Calculations on Mn on Ga's site next to interstitial F in wurtzite GaN (P63mc) (charge +1, spin 1, about Cs symmetry, nucleus: Ga with 4 N at 1.92 to 1.97 Å, 3.22 Å from the atom with the most spin, mean of 2 alike) with r2SCAN on HSE06 geometries (remark: may be spin-contaminated) yield an e²qQ/h for ⁶⁹Ga of 15.5 MHz and an integrated spin magnetization in the atom's Voronoi volume of 0.006 electrons.